DFT results

Task: estimate the TM result for monoclinic ordered Cd0.5Hg0.5S0.75Te0.25 [No. 7] (remark: doubtful: it includes the strain energy of another functional's geometry).
Answer: formation energy -0.3 eV per atom

Task: estimate the GGA-PBEsol result for orthorhombic AlSrSi [No. 63].
Answer: formation energy -0.3 eV per atom

Task: estimate the r2SCAN meta-GGA result for tetragonal ordered Ba0.5Sr0.25Ca0.25Te [No. 139].
Answer: formation energy -2.0 eV per atom

Task: estimate the GGA-PBEsol result for monoclinic ordered Cd1.5Zn1.5OTe2 [No. 8].
Answer: formation energy -0.5 eV per atom

Task: estimate the GGA-PBEsol result for orthorhombic Sr2P [No. 58].
Answer: formation energy -0.8 eV per atom

Q: What does r2SCAN meta-GGA give for monoclinic Hg2Cd4S3Se3 [No. 8]?
A: The formation energy is -0.6 eV per atom.

Task: estimate the PET-OMat-S (machine-learned potential) result for orthorhombic ordered Mg0.6Zn0.2Cd0.2 [No. 44].
Answer: formation energy 0.0 eV per atom

Q: What does r2SCAN meta-GGA give for Ba3AlO4F [I4/mcm]?
A: The formation energy is -3.3 eV per atom.

Task: estimate the DFT-LDA result for tetragonal TlAg2BSe4 [No. 82].
Answer: formation energy -0.1 eV per atom

Task: estimate the mBEEF result for cubic Cd3Te2Cl2 [No. 199].
Answer: formation energy -0.8 eV per atom

Q: What does GGA-PBEsol give for tetragonal NiCuMo2Ti8 [No. 139]?
A: The formation energy is -0.1 eV per atom.

Task: estimate the SG4 result for orthorhombic ZrSc2N [No. 71].
Answer: formation energy -1.0 eV per atom